## InGaZnO4 in the amorphous phase, Zn atom (bonded to 4 O; 3.46 Å from the defect) at interstitial H (charge +1; as a hydroxyl; nearest metals Zn at 2.4 Å, In at 2.7 Å, In at 2.9 Å, Zn at 2.9 Å and In at 2.9 Å)
HSE06 on r²SCAN geometries results
remark: such values missed their lab check; a learned potential made the glass; includes a lasting rearrangement of the glass
⁶⁷Zn quadrupole coupling C_Q (eQV_zz/h): 18.8 MHz